First-principles data

Ba2La4Sb3O2 (space group #139), (101) surface, film thickness 4.8 Å by r2SCAN => surface energy σ 0.68 J/m^2
CaMgSi2P4 (space group I-4), (100) surface, 12.6 Å film by r2SCAN (remark: doubtful: it includes the strain energy of another functional's geometry) => surface energy σ 0.84 J/m^2